{"formula": "clean strained Ge(001)-(2×1), ε∥ = −3.0%", "case": "neutral Sn atom on Ge's site, 1.20 nm² slab cell", "xc": "r2SCAN+rVV10", "mean length of the Sn atom's bonds to the host (in the top atomic layer) [Å]": 2.71, "mean length of the Sn atom's bonds to the host (in the second atomic layer) [Å]": 2.63, "mean length of the Sn atom's bonds to the host (in the third atomic layer (between the dimer rows)) [Å]": 2.59, "mean length of the Sn atom's bonds to the host (in the fourth atomic layer (between the dimer rows)) [Å]": 2.58, "mean length of the Sn atom's bonds to the host (in the sixth atomic layer) [Å]": 2.56, "mean length of the Sn atom's bonds to the host (in the ninth atomic layer) [Å]": 2.55}
{"formula": "TiN(100) surface without adsorbates", "case": "reaction AlEt3 → AlEt2* + Et* (dissociative adsorption), 1.16 nm² slab cell", "xc": "rev-vdW-DF2//r2SCAN+rVV10", "remark": "r2SCAN+rVV10 missed its lab check on barriers", "activation barrier (from the adsorbed state) [eV]": 1.24, "transition-state energy (relative to the separated reactants) [eV]": -0.66, "reverse barrier [eV]": 0.02}
{"formula": "P42/nmc-phase Hf0.5Zr0.5O2 whose cation sites are 6.25% Er and whose O sites are 1.56% vacant, the vacancies compensating the dopant", "case": "εxx = εyy = 0% referred to the polar phase's (111) plane, this phase's own lowest-energy orientation, one SQS realization, Hf15Zr15Er2O63", "xc": "HSE06 on r2SCAN+rVV10 geometries", "remark": "the same calculation in r2SCAN+rVV10 missed its lab check", "energy relative to the polar Pca21 film [meV per formula unit]": 24.9}
{"formula": "anatase-type TiO2 containing 2 interstitial H and 1 Ti-site Pb for every 16 formula units", "case": "energetically preferred among sampled configurations, mechanically free", "xc": "LDA", "remark": "the same calculation in r2SCAN+rVV10 missed its lab check; the rutile cell can't hold a distortion that may lower it; these methods wrongly put other TiO2 phases below rutile", "energy relative to the rutile phase [meV per formula unit]": -37.1}
{"formula": "HCl attack on a Ti(OH)F2-OTi(OH)3 cluster representing TiO2 with Ti–O bond rupture in aqueous medium", "case": "pathway with the new ligand coordinating to the metal first, 3 additional explicit waters, preformed etchant complex at 1 mol/L", "xc": "ωB97M-V/SMD//B3LYP-D4", "remark": "this method missed its lab check; the change with temperature is unreliable; the vibrations don't confirm a saddle; the metal has fewer neighbors than in many solids, so may react far more easily than its film; the metal may hold too few waters; ωB97M-V's barriers on metals are below measured ones; forms with a further bridge, which can be much lower, were left out", "Gibbs energy barrier at 80 °C (largest rise from the reactants or any minimum reached first, even off the path) [kJ/mol]": 48.3, "log10 of the Eyring rate per bond in s⁻¹ (80 °C, 1 mol/L of preassociated etchant)": 5.7}
{"formula": "PtAl2", "sg": "Fm-3m", "case": "CaF2 prototype, biaxial strain εxx = εyy > 0 with σzz = 0, z normal to (110)", "xc": "r²SCAN", "remark": "past the first instability in r2SCAN", "volume change (at 4% biaxial strain) [%]": 2.3, "volume change (at 4.5% biaxial strain) [%]": 2.3, "volume change (at 5% biaxial strain) [%]": 2.2, "volume change (at 5.5% biaxial strain) [%]": 2.0, "volume change (at 6% biaxial strain) [%]": 1.4}
{"formula": "a-SiO2 with OH (reconstructed) + 0.7 HF nm⁻²", "case": "recoil ejection of Si(OH)2 from the surface, 16.64 eV recoil of Si(OH)2 as a whole along the outward surface normal, 2 Si-O bonds to the surface, Si 2.52 Å below the highest atom, 1.45 nm² cell, 0 K, single trajectory, departing fragment = kicked atoms plus any ligands still attached, minus any atoms that broke away", "xc": "r2SCAN molecular dynamics", "remark": "a learned potential made the glass", "force pulling the departing fragment back (at 82.78 fs) [eV/Å]": 0.06, "force pulling the departing fragment back (at 103.35 fs) [eV/Å]": 2.19, "force pulling the departing fragment back (at 130.93 fs) [eV/Å]": -0.40, "force pulling the departing fragment back (at 162.43 fs) [eV/Å]": -1.22}
{"formula": "a-Al2O3 with OH coverage of 7.2 nm⁻²", "case": "C atom (in a molecule with no bond to the surface; bonded to H, 2 C and Ru; one of 10 alike) of intact adsorbed RuCp2, at a coverage of 0.90/nm²", "xc": "PBEsol ΔSCF on r2SCAN+rVV10 geometries", "remark": "not checked against measurements; one small patch, and a learned potential made the glass; the surface is metastable, as it has a lower form", "core-level C 1s binding-energy shift (relative to C bonded to H, 2 C and Ru in gaseous RuCp2) [eV]": -0.74}
{"formula": "carbon substituted for silicon near the interface of SiO2 with the (11-20) face of 4H-SiC", "case": "4H-SiC side of interface 1, depth 6.8 Å, site with 4 C neighbors", "xc": "HSE06", "remark": "one site in one model; shallow levels aren't counted", "stable charge across the gap of 4H-SiC [e]": 0.00}
{"formula": "reaction CH2C(C)CH* → CH2CC* + CH* on Al-terminated RuAl(100) precovered with 1.9 tmm per nm²", "case": "1.07 nm² cell, tmm: trimethylenemethane", "xc": "harmonic transition-state theory on optB88-vdW//rev-vdW-DF2", "remark": "the same calculation in rev-vdW-DF2 missed its lab check on clean surfaces' barriers; the barrier may be far too high, as the path may not begin at the reactant's lowest pose", "log10 of the forward rate constant in s⁻¹ (200 °C)": -1.7, "log10 of the forward rate constant in s⁻¹ (300 °C)": 0.9, "log10 of the backward rate constant in s⁻¹ (300 °C, per site at unit coverages)": 1.2}
{"formula": "fluorinated monoclinic HfO2(001) (7.6 bridging fluorine atoms per square nanometre), modified by replacement of O with 2 fluorine atoms, 5.7 per square nanometre", "case": "recoil ejection of HfF from the surface, outward-normal kick to the whole HfF group, 2 Hf-O and 5 Hf-F bonds to the surface, Hf 1.61 Å below the highest atom, 1.06 nm² cell, 0 K", "xc": "PBEsol on r2SCAN geometries", "remark": "not checked against measurements", "frozen-atom removal energy (to take neutral HfF far away with every atom frozen) [eV]": 20.55}
{"formula": "one Na atom on free-standing monolayer 1H-MoS2 with two S vacancies, one in each face and as close as they can be, at 4% biaxial tension", "xc": "rev-vdW-DF2 on r2SCAN+rVV10 geometries", "remark": "not checked against measurements; the highest hop lies on one face, not in the crossing", "barrier to pass through the sheet from where it lands [eV]": 3.21}
{"formula": "gaseous TiH3(SH)", "case": "name: trihydrido(sulfanyl)titanium", "xc": "binary-encounter-Bethe (BEB) theory on G0W0 levels//ωB97X-D3(BJ)", "remark": "not checked against measurements", "electron-impact ionization rate coefficient (Maxwellian electrons, kT = 2 eV) [m³/s]": 2.8e-16, "electron-impact ionization rate coefficient (Maxwellian electrons, kT = 3 eV) [m³/s]": 2.4e-15, "electron-impact ionization rate coefficient (Maxwellian electrons, kT = 5 eV) [m³/s]": 1.6e-14, "electron-impact ionization rate coefficient (Maxwellian electrons, kT = 10 eV) [m³/s]": 7.5e-14}
{"formula": "atomic C on Al(CH3)-precovered (6.6 nm⁻²) Al/Co-terminated CoAl(110)", "case": "simulation cell of 0.91 nm² in the surface plane", "xc": "optB88-vdW//rev-vdW-DF2", "remark": "the same calculation in rev-vdW-DF2 missed its lab check on clean surfaces", "formation energy (against CH4(g) and H2(g)) [eV]": 2.07, "change in adsorption energy from the clean surface (positive if weaker) [eV]": 0.56}
{"formula": "Pca2₁ ZrO2 with 6.25% Mg on cation sites, compensated by vacancies on 3.12% of O sites", "case": "uniform switching with polar-spacer interchange, (001) film, ε_biax = +2%, one quasirandom Zr30Mg2O62 cell", "xc": "r2SCAN+rVV10", "volume per cation site (at the transition state) [Å³]": 34.80, "calculated band gap (at the transition state) [eV]": 4.21}
{"formula": "MgAl2O4", "sg": "Fd-3m", "case": "spinel structure, shear on (111) along [1-10], other stresses relaxed", "xc": "RPBE", "remark": "not checked against measurements; in r2SCAN an instability sets in before the peak", "engineering shear strain at the peak stress [%]": 40.3}
{"formula": "monoclinic ZrO2", "sg": "P21/c", "case": "Al_Zr-Ge_Zr complex, charge 0, spin 1/2, about C1 symmetry, nucleus: Zr with 7 O at 2.03 to 2.29 Å, 2.21 Å from the atom with the most spin", "xc": "HSE06", "remark": "a lower, rearranged state exists; the isotropic part is numerically unsure by about 3 MHz; the isotropic part lacks core polarization", "isotropic ⁹¹Zr hyperfine coupling a [MHz]": 4.12}
{"formula": "a Ga dangling bond (backed by three N) near the interface of SiO2 on the polar faces of GaN", "case": "0.7 Å into the GaN from interface 1, the Ga face, (0001), of GaN against SiO2, total charge 0, reaction: among the atoms of Ga-H + HCl, a step that breaks Ga-H and O-H and forms Ga-Cl and H-H", "xc": "HISS", "remark": "one path at one site in one model; not checked against measurements", "energy of the initial state relative to the neutral passivated site alone and HCl in the gas [eV]": -0.33, "energy of the final state relative to the neutral passivated site alone and HCl in the gas [eV]": -0.41}
{"formula": "clean (100)-oriented MgO surface", "case": "surface Mg atom (bonded to 5 O, and to O of the adsorbate; 0.1 Å above the adsorbate-free surface's top heavy atom) beside intact adsorbed AlMe2(OiPr), at a coverage of 0.71/nm²", "xc": "PBEsol ΔSCF on r2SCAN+rVV10 geometries", "remark": "its lab check passed, but had no case like this", "core-level Mg 2p3/2 binding-energy shift (relative to the substrate's own line) [eV]": 0.38}
{"formula": "N on O's site near the interface of amorphous HfO2 on amorphous InGaZn4O7", "case": "6.5 Å into the amorphous InGaZn4O7 from interface 2, at a site bonded to 1 Ga + 1 In + 2 Zn", "xc": "HSE06", "remark": "one site in one model", "net spin moment (charge state -1) [μB]": 0.00, "length of the N atom's shortest bond, to Ga (charge state -1) [Å]": 1.845, "intrinsic atomic orbital (IAO) charge of the N atom (charge state -1) [e]": -1.28}
{"formula": "ordered In0.25Al0.75As", "sg": "P-43m", "case": "Zr_Al, ordered phase of the alloy", "xc": "DD-RSH-CAM", "remark": "a lower state may be missing; a further charge may be stable; this method missed its lab check", "highest stable charge [e]": 1}
{"formula": "2×1 reconstruction of clean Si0.25Ge0.75(001)", "case": "band of the wag of AsH2 bonded to Si (one mode per cell) at the reacting site after the step AsH3(g) → AsH2* + H* (at the two atoms of one dimer (bare Si and bare Si)), lateral cell size 2.5 nm²", "xc": "rev-vdW-DF2", "remark": "the product may have lower forms", "harmonic wavenumber [cm-1]": 571}
{"formula": "TaBr* → Ta* + Br* elementary step on the (10-12) facet of TaSi2 (Si termination, 3.9 Cl/nm² precoverage)", "case": "simulation cell of 1.53 nm² in the surface plane", "xc": "r2SCAN+rVV10//rev-vdW-DF2", "remark": "the same calculation in rev-vdW-DF2 missed its lab check on clean surfaces' barriers; only an estimate, as no saddle converged", "energy of the transition state less that on the clean surface, both relative to the gas [eV]": 0.80}
{"formula": "La at the coincidence interface of Mo(001) with TiN(001)", "case": "one solute atom per 0.79 nm², matched at 8:9 surface cells, rotated by 45°, TiN strained by -0.7% and -0.7%", "xc": "PBEsol", "remark": "the same calculation in r2SCAN missed its lab check; an idealized interface, with no sites tried inside the TiN", "Rice-Wang change in the work of separation per solute atom (negative if embrittling) (solute on the Mo fracture surface) [eV]": -2.13}
{"formula": "non-crystalline Ga-Zn oxide of metal composition Ga:Zn = 2:1", "case": "O atom (bonded to 3 Ga; 3.21 Å from the defect) at interstitial H (charge -1; as a hydroxyl; nearest metals Ga at 2.4 Å, Ga at 2.4 Å, Ga at 2.7 Å, Zn at 2.8 Å and Ga at 3.1 Å)", "xc": "HSE06 on r2SCAN geometries", "remark": "such values missed their lab check; a learned potential made the glass; metals trap two of the electrons; includes a lasting rearrangement of the glass", "quadrupole coupling C_Q of ¹⁷O [MHz]": 5.78}
{"formula": "interstitial Ti in organosilicate glass (SiCOH) with a CH3/Si ratio of 2/3", "case": "+1 charge state, average over supercells", "xc": "HSE06 on r2SCAN geometries", "remark": "not checked against measurements; the glass is a bond-switching model; an electronic state is unsure; a lower path may be missing", "barrier to migrate 10 Å from its lowest site [eV]": 2.56}
{"formula": "bare zinc-blende ZnS(110)", "case": "etch step F2(g) → F (on 1 S) + F (on 1 Zn) (F2 breaking its F-F bond), lateral cell area of 1.22 nm²", "xc": "r2SCAN+rVV10", "remark": "not checked against measurements; no saddle was found", "activation barrier (from the start of the path) [eV]": 0.00}
{"formula": "argutite (GeO2)", "case": "Si_Ge-V_O complex, +2 charge state, C_2v configuration", "xc": "RPBE at r2SCAN's lattice", "bond length Si-O (the shortest at the defect) [Å]": 1.665}
{"formula": "Ru(0001) with no preadsorbed species", "case": "band of the bend of CH bonded to two C, Pt and Ru (the 7th highest in wavenumber of 8 such; 2 modes per cell) at the reacting site after the step Pt(MeCp)Me3 → C9H15Pt* + H* (Pt(MeCp)Me3 dissociates at a C-H bond of the ring's methyl), lateral cell size 1.0 nm²", "xc": "r2SCAN+rVV10", "remark": "such values missed their lab check in r2SCAN+rVV10; the product may have lower forms", "harmonic wavenumber of the band's lowest mode [cm-1]": 749, "harmonic wavenumber of the band's highest mode [cm-1]": 756}
{"formula": "SrTiO3/BaZrO3 superlattice (perovskite structure, (111) orientation)", "case": "2/2 cation-layer stacking, stress-free", "xc": "LDA", "remark": "not checked against measurements", "energy relative to 0.5 perovskite SrTiO3 + 0.5 perovskite BaZrO3 [meV per formula unit]": 153.8}
{"formula": "intermediate of the gas-phase ligand exchange Ti(N(CH3)2)2Cl2 + SiH2Cl2 → Ti(N(CH3)2)Cl3 + SiH2ClN(CH3)2", "case": "spin singlet, original and newly formed bonds coexisting", "xc": "PW6B95-D3(BJ)//ωB97X-D3(BJ)", "remark": "not checked against measurements", "enthalpy at 298 K relative to the separated reactants [kJ/mol]": -6.0}
{"formula": "InGaZnO4 in the amorphous state", "case": "reaction Zn-O + HCl → Zn-Cl + H-O of one molecule with one Zn-O bond, for cleavage of one typical 2.01 Å bond between the Zn under attack (bound to 4 O) and the departing O (bound to 2 Zn and 2 In, at 107°, 118° and 127° to that bond)", "xc": "rev-vdW-DF2 on r2SCAN+rVV10 geometries", "remark": "the same calculation in r2SCAN+rVV10 missed its lab check on reaction energies; a learned potential made the glass; other bonds change too; the search is unsure in glasses with a metal; the molecule falls apart with no barrier; includes a lasting rearrangement of the glass", "reaction energy (from the free gas and the empty glass, negative if favourable) [eV]": 0.48}